Simulation summary

Calculations on dissolved Sb in tetragonal niobium trialuminide in I4/mmm (rich limits from the elemental reference phases or the onset of spontaneous vacancy formation, neglecting secondary compound phases) with RPBE on r2SCAN geometries (remark: the same calculation in r2SCAN missed its lab check) yield a Q (V_Al mechanism, equilibrium, Nb-rich, from the most stable site) of 1.82 eV and an equilibrium activation energy Q for diffusion via Al vacancies in the Al-rich limit, measured from its lowest-energy site of 2.38 eV.
With r2SCAN, we obtain for a Ga atom (bonded to 4 O at 1.81 to 1.91 Å) in amorphous indium gallium zinc oxide with an atomic ratio of In:Ga:Zn = 2:1:1 (quenched sample no. 8, free of defects) (remark: such values missed their lab check; a learned potential made the glass) a nuclear quadrupole coupling constant C_Q of ⁷¹Ga of -17.5 MHz and an EFG tensor asymmetry of 0.84.
Calculations on water attack on cluster-modeled SiO₂ (Si(OH)₂F-OSiH₃) with Si-O bond rupture in aqueous solution (in neat water with 2 additional explicit waters, associative route) with B3LYP-D4/C-PCM (remark: this method missed its lab check) yield a free energy rise between the two structures that determine the ωB97M-V barrier (25 °C) of 65.5 kJ/mol.
Calculations on an O atom (bonded to 4 In at 2.12 to 2.38 Å) in amorphous In-Zn oxide (In:Zn = 2:1) (defect-free, quenched sample 5) with r2SCAN (remark: such values missed their lab check; a learned potential made the glass) yield a ¹⁷O QCC (C_Q) of 2.57 MHz and an EFG tensor asymmetry of 0.41.
With TASK, we obtain for near-interfacial oxygen vacancy in the Al₂O₃/Si(001) system (1.0 Å into amorphous Al₂O₃ from interface 2, the lower Si(001) face against Al₂O₃, site bonded to 2 Al + 1 Si) (remark: one site in one model; one charge is only metastable; a nearby site is lower; a lower state of another sort isn't counted; a lower structure may be missing; the same calculation in HSE06 missed its lab check) a thermodynamic transition level ε(+2/0) relative to the Si valence band maximum of -0.61 eV.
Calculations on interstitial Mo in a-SiN:H with 20 at.% H (energetically preferred site of each cell, arithmetic mean over cells) with DD-PBE0 on r2SCAN geometries (remark: not checked against measurements; the glass is a bond-switching model; the guest binds to a flaw of the glass in some cells) yield an E(+3/+1) - E_VBM of 1.75 eV.
With HSE06, we obtain for C on Al's site next to C on O's site in alpha-Al2O3 in R-3c (in its lowest form at each charge) (remark: not checked against measurements) a hydrostatic strain-induced shift in formation energy for charge state q = -1 at ΔV/V = -1.5%, with EF at the valence band maximum of 76 meV, a hydrostatic strain-induced shift in formation energy for charge state q = -1 at ΔV/V = +1.5%, with EF at the valence band maximum of -84 meV, a ΔE_form (-2% biaxial strain, (001) plane, q = -1, EF at VBM) of -164 meV, a ΔE_form (+2% biaxial strain, (001) plane, q = -1, EF at VBM) of -107 meV, a ΔE_form (-1% strain, uniaxial stress ∥ [100], q = -1, EF at VBM, most stable orientation) of -33 meV and a ΔE_form (+1% strain, uniaxial stress ∥ [100], q = -1, EF at VBM, most stable orientation) of -30 meV.
With rev-vdW-DF2, we obtain for the band of the antisymmetric Si-C stretch of CH3 bonded to Si (mixed with the rock of CH3 bonded to Si; 2 modes per cell) at the reacting site after the step SiMe3(NMe2) → SiMe3* + NMe2* on adsorbate-free Rh(111) (A_cell = 1.0 nm²) (remark: the product may have lower forms) an average length of the bonds undergoing the stretching vibration of 1.903 Å.
Calculations on the reaction Rh(PF3)* → Rh* + PF3* on Al/Rh-terminated RhAl(110) precovered with 11.9 Al per nm² (lateral cell area: 1.01 nm²) with optB88-vdW//rev-vdW-DF2 (remark: the same calculation in rev-vdW-DF2 missed its lab check on clean surfaces' barriers) yield an energy barrier for the surface reaction from the adsorbed initial state of 0.63 eV, a transition-state energy relative to the separately adsorbed products of 0.19 eV and a transition-state destabilisation relative to the clean surface, both energies referenced to the gas (positive = less stable) of -2.43 eV.
Calculations on a C atom (in C9H27N3Sn; bonded to 3 H and N; one of 6 alike) of reacted Sn(iPr)(NMe2)3 (turned into C9H27N3Sn (with H2 from the slab, on O)) on α-cristobalite SiO₂ (101) with silanol number αOH = 4.9 nm⁻² (single silanols) (areal coverage of 0.61 per square nanometer) with HSE06 ΔSCF on r2SCAN+rVV10 geometries (remark: not checked against measurements; other products may be lower) yield a core-level C 1s binding-energy shift (relative to C bonded to 3 H and N in gaseous Sn(iPr)(NMe2)3) of 0.99 eV.
With r2SCAN+rVV10, we obtain for the reaction O-Ti(NMe2)3* + H2O → O-Ti(NMe2)2(OH)* + HNMe2 (co-reactant's ligand exchange; following O-H* + Ti(NMe2)4 → O-Ti(NMe2)3* + HNMe2; the grafted Ti is bonded to two O and one OH of the surface) on hydroxylated monoclinic ZrO2(001), with 7.5 bridging OH per nm² (1.07 nm² cell) (remark: charges from the smooth valence density) a net Bader charge of the reacting Ti at the TS of 2.20 e, a net Bader charge of the reacting N at the TS of -1.24 e, a net Bader charge of the reacting O at the TS of -1.27 e and a net Bader charge of the reacting H at the TS of 0.58 e.
With optB86b-vdW on r2SCAN geometries, we obtain for Nb diffusing interstitially in orthorhombic titanium disilicide in Cmcm (a < c < b) (remark: not checked against measurements) an activation energy for migration within the (010) plane of 2.01 eV, a migration energy for three-dimensional diffusion of 3.20 eV, a highest saddle-point energy along the Nb diffusion path relative to bulk Nb of 6.21 eV, a relative energy of the true interstitial configuration, referenced to the most stable configuration with the atom on a host site of 0.84 eV and an activation energy for migration as a true interstitial, with no stop on a host atom's site of 2.24 eV.
Calculations on the transition structure for formation of ReClF₅ and BCl₂F via gas-phase ligand exchange of ReF₆ with BCl₃ (2S+1 = 2, step 2 of a 2-step path) with ωB97X-D3(BJ) yield an imaginary frequency ν‡ (absolute value) of 126 cm^-1, a Hirshfeld charge of the first reactant fragment of 0.04 e and a total spin population on the atoms of the first reactant of 0.98.
With LAK on r2SCAN geometries, we obtain for an O atom (bonded to 3 Ga; 3.64 Å from the defect) at an O vacancy holding one H (charge -1; as H on metal; the missing O was bonded to 1 In, 1 Ga and 1 Zn; nearest metals Ga at 1.8 Å, Zn at 2.1 Å, In at 2.6 Å, Zn at 3.0 Å and Ga at 3.2 Å) in amorphous In-Ga-Zn oxide (In:Ga:Zn = 1:2:1) (remark: such values missed their lab check; a learned potential made the glass; it may ionize in a larger cell; metals trap two of the electrons, and in HSE06 such forms are almost never as stable as charge +1) a ¹⁷O QCC (C_Q) of 5.11 MHz.
With r2SCAN, we obtain for an O atom (bonded to 1 In and 3 Zn; 3.07 Å from the defect) at an O vacancy (charge 0; the missing O was bonded to 4 Zn; nearest metals Zn at 1.6 Å, Zn at 1.9 Å, Zn at 1.9 Å, Zn at 3.0 Å and In at 3.6 Å) in amorphous indium gallium zinc oxide with an atomic ratio of In:Ga:Zn = 1:1:4 (remark: such values missed their lab check; a learned potential made the glass) a ¹⁷O QCC (C_Q) of -1.65 MHz and an EFG tensor asymmetry of 0.62.
With HSE06, we obtain for C on Al's site in InAl3As4 in P-43m (an ordered alloy) (remark: a charge may not be stable; this method missed its lab check) an E(-1/-2) - E_VBM of 2.00 eV and an E_CBM - E(-1/-2) of 0.16 eV.
With r2SCAN+rVV10, we obtain for the band of the skeletal bend at Si bonded to four O (mixed with the skeletal bend at O bonded to C and Si; the lower in wavenumber of 2 such; 5 modes per cell) at the reacting site after the step O-H* + Si(OEt)4 → O-Si(OEt)3* + EtOH on amorphous InGaZnO4 with 6.9 OH per nm² (1.2 nm² cell) (remark: such values missed their lab check in r2SCAN+rVV10; one small patch, and a learned potential made the glass; the product may have lower forms; less sure, as it couples to atoms that were held) a lowest harmonic frequency in the band of 364 cm^-1, a harmonic wavenumber of the highest mode in the band of 440 cm^-1, an ω_harm for an E-field along the surface normal of 401 cm^-1 and a band position (harmonic, electric vector parallel to the surface) of 391 cm^-1.
Calculations on the abstraction RhH(CO)₄(g) + Cl(g) → Rh(CO)₄(g) + HCl(g) with transition-state theory with Eckart tunneling on ωB97M-V//ωB97X-D3(BJ) (remark: not checked against measurements; in ωB97M-V at 300 °C it's limited by collisions, so only an upper bound; overstated, as the saddle lies below the reactants) yield a common logarithm of the limiting high-pressure reaction probability per collision at 100 °C of 0.0, a common logarithm of the limiting high-pressure reaction probability per collision at 200 °C of 0.0, a common logarithm of the limiting high-pressure reaction probability per collision at 300 °C of 0.0 and a common logarithm of the limiting high-pressure reaction probability per collision at 400 °C of 0.0.
With ωB97X-D3(BJ), we obtain for the reactant complex of the gas-phase ligand exchange Cu(dmap)2 + Zn(C2H5)2 → Cu(C2H5)(dmap) + Zn(C2H5)(dmap) (doublet; dmap: 1-dimethylamino-2-propoxide) a Zn–O distance (bond formed in the reaction) of 2.13 Å and a Mayer bond order of the Zn–O bond formed in the reaction of 0.21.
Calculations on an O atom (bonded to 1 Ga and 3 Zn; 3.66 Å from the defect) at interstitial H (charge -1; as a hydroxyl; nearest metals Zn at 2.3 Å, Zn at 2.4 Å, Ga at 2.6 Å, Zn at 2.6 Å and In at 3.0 Å) in amorphous indium gallium zinc oxide with an atomic ratio of In:Ga:Zn = 1:3:6 with r2SCAN (remark: not checked against measurements; a learned potential made the glass; metals trap two of the electrons, and in HSE06 such forms are almost never as stable as charge +1; includes a lasting rearrangement of the glass; without the cell's charged background, about 0.2 eV higher per unit of positive charge; with the core hole its sign may differ) yield an initial-state chemical shift of the O 1s binding energy from its mean in the defect-free film of -0.07 eV and a defect-induced initial-state shift in the O 1s binding energy of the same atom of -0.01 eV.
With optB88-vdW//rev-vdW-DF2, we obtain for the reaction H2* → 2 H* on Si-terminated PtSi(011) (axes b < a < c) precovered with 6.3 Cl per nm² (lateral cell area: 1.58 nm²) (remark: the same calculation in rev-vdW-DF2 missed its lab check on clean surfaces' barriers; the surface itself rearranges) an energy barrier for the surface reaction from the adsorbed initial state of 0.72 eV, a transition-state energy relative to the separately adsorbed products of 0.69 eV, a TS energy vs. gas-phase reactant of 0.65 eV and a transition-state destabilisation relative to the clean surface, both energies referenced to the gas (positive = less stable) of 0.22 eV.
With r2SCAN, we obtain for a Na-for-Al substitution in wurtzite aluminum nitride (total spin moment of 2 μB in the 0 charge state and 1 μB in the -1 charge state, with a metastable structure in the -1 charge state) (remark: such energies were too low in their lab check) a vertical photoluminescence energy for electron capture at charge 0 of 3.54 eV, an E_abs for electron photoemission to the conduction band from q = -1 (vertical) of 4.36 eV, an Eem^vert (h⁺ capture, initial q = -1) of 0.55 eV and a vertical photoionization energy for hole emission from charge state 0 of 1.36 eV.
With ωB97X-D3(BJ), we obtain for gaseous PtH(CH2CHCH2)2(OH) a dipole moment of 2.83 D.
With r2SCAN+rVV10, we obtain for a single adsorbed gold atom on (111)-oriented nickel strained 1.5% in biaxial tension (remark: not checked against measurements) a minimum activation energy for surface diffusion by hopping of 0.111 eV.